Computed values

formula & system & theory & remark & dopant or impurity segregation energy, bulk Ru substitutional site as zero (negative if trapped) [eV] \\
\hline
Al at the [1-100](11-23) STGB in hcp Ru (tilt axis [1-100], boundary plane (11-23)) & substitutional at the most open Ru site, one solute per 0.83 nm² & r2SCAN & this method missed its lab check & -0.79 \\